bilayer with WSi2N4 on top of WSTe by HSE06 with r²SCAN's spin-orbit shift → calculated Eg(WSTe) 1.65 eV, calculated Eg(WSi2N4) 2.73 eV
ferroelectric orthorhombic HfO2(100) on cubic Rb2SnCl6(100) by r²SCAN+rVV10 with HSE06 band edges → VBM of HfO2 relative to Rb2SnCl6 -0.248 eV, CBM of HfO2 relative to Rb2SnCl6 2.02 eV
MnCo2Ga8 (space group Cmmm) by r2SCAN meta-GGA (remark: the magnetic order is undecided) → magnetic moment per atom 0.0 μB/atom
Pnnm CuSe2(010) on I-42m Cu2ZnGeS4(001) by r²SCAN+rVV10 with HSE06 band edges (remark: this method failed a lab check: a barrier's change between two metals on one substrate) → barrier height ΦBn 1.16 eV, barrier height ΦBp 0.500 eV
B2 TbMg(110) grown on orthorhombic CsPbBr3(010), fit 2 by r²SCAN+rVV10 (remark: this method failed a lab check: work of separation) → work of separation (WoS) 1.48 J/m^2
tungsten hemiboride (space group No. 140) by r2SCAN meta-GGA → bulk modulus 348 GPa
Pd(111) on GeO2(0001) (quartz structure) by r²SCAN+rVV10 (remark: this method failed a lab check: a work of adhesion's change between two substrates) → interfacial cleavage energy 0.510 J/m^2, W_adh (upper limit 2 × metal surface energy) 0.515 J/m^2, angle of contact 137 degrees
tetragonal YSi2(101) grown on triclinic HfZrO4(110) [baddeleyite (110)] by r²SCAN+rVV10 → closest atomic contact across the interface 2.17 Å, interface dipole potential 0.101 eV
tetragonal Sr2TiO4(001) grown on cubic NbRuSb(100) by r²SCAN+rVV10 → work of separation (WoS) 0.971 J/m^2, closest atomic contact across the interface 2.06 Å, interface dipole potential -1.95 eV
ZnGaAlO4 (space group No. 74) by r2SCAN meta-GGA → shear modulus μ 98 GPa, elastic modulus 253 GPa
rhombohedral LaCuO3(01-12) grown on tetragonal SmSF(001) by r²SCAN+rVV10 → closest atomic contact across the interface 2.35 Å, interface dipole potential -0.512 eV
bilayer with MoTeSe on top of MgAl2Se4 by HSE06 with r²SCAN's spin-orbit shift → calculated Eg(MgAl2Se4) 2.10 eV, calculated Eg(MoTeSe) 1.59 eV
cubic PtP2(110) on cubic InSb(110) by r²SCAN+rVV10 with HSE06 band edges → VBM of PtP2 relative to InSb -0.294 eV, CBM of PtP2 relative to InSb 1.37 eV
tetragonal Ta5Si3(110) on a hexagonal In2Se3(10-10) substrate by r²SCAN+rVV10 with HSE06 band edges (remark: this method failed a lab check: a barrier's change between two metals on one substrate) → barrier height ΦBn 0.639 eV, barrier height ΦBp 1.23 eV
hexagonal MnSb(10-10) grown on β-NaN3(11-20) by r²SCAN+rVV10 → closest atomic contact across the interface 2.13 Å, interface dipole potential 2.42 eV
P-3m1 CaMg2Bi2(0001) on F-43m GaAs(111)B by r²SCAN+rVV10 with HSE06 band edges → VBM of CaMg2Bi2 relative to GaAs 0.255 eV, CBM of CaMg2Bi2 relative to GaAs -0.481 eV
fcc Ag(111) on a half-Heusler TmNiSb(110) substrate by r²SCAN+rVV10 with HSE06 band edges (remark: this method failed a lab check: a barrier's change between two metals on one substrate; 4f levels left out) → barrier height ΦBn 0.204 eV, barrier height ΦBp 0.179 eV
cubic BaMoO3(110) grown on hexagonal InGaO3(11-20) by r²SCAN+rVV10 → closest atomic contact across the interface 1.89 Å, interface dipole potential -0.333 eV
orthorhombic Co2Si(100) grown on triclinic HfZrO4(001) [baddeleyite (001)] by r²SCAN+rVV10 → closest atomic contact across the interface 1.80 Å, interface dipole potential -0.744 eV
P63/mmc Hf3Al3C5(0001) on R-3m TlBiTe2(0001) by r²SCAN+rVV10 → closest atomic contact across the interface 2.62 Å, interface dipole potential -0.577 eV
cubic ZnSe(110) on tetragonal Hg2GeSe4(001), fit 2 by r²SCAN+rVV10 with HSE06 band edges → VBM of ZnSe relative to Hg2GeSe4 -0.377 eV, CBM of ZnSe relative to Hg2GeSe4 0.844 eV
orthorhombic FeAl3Si2(001) grown on tetragonal CdZnTe2(112) [zincblende (110)], fit 4 by r²SCAN+rVV10 → closest atomic contact across the interface 2.37 Å, interface dipole potential 0.286 eV
monoclinic TaSe3(001) grown on trigonal CaZn2As2(0001), fit 2 by r²SCAN+rVV10 (remark: this method failed a lab check: work of separation) → work of separation (WoS) 0.511 J/m^2
SrPd2P2 (space group No. 139), partner: sapphire(0001), face: (1 0 0) by r²SCAN+rVV10 → Wad on sapphire(0001) (r²SCAN+rVV10) 1.49 J/m^2